Computed values

| Formula | Symmetry | Theory | Volume per atom [Å3/atom] |
|---|---|---|---|
| Y2SnS | I41/amd | HSE | 25.8 |
| MgCd3Te2Se2 | #35 | HSE | 31.5 |
| Na2LiBa3SbBi2 | Amm2 | vdW-DF-cx | 34.3 |
| In2Sn7 | #162 | PET-MAD-S 1.6 (machine-learned potential) | 26.9 |
| Ti6CuSe2 | P-62m | SG4 | 15.3 |
| La4Y4Bi3Sb | I4mm | r²SCAN | 32.4 |
| Mg2Cd3Te5 | R3m | r²SCAN | 34.6 |
| MgZnTe2 | #31 | r²SCAN | 31.0 |